compound, symmetry, functional, average volume per atom [Å³ per atom]
AgAl6, "C2/m, no. 12", MACE-MPA-0 (machine-learned potential), 17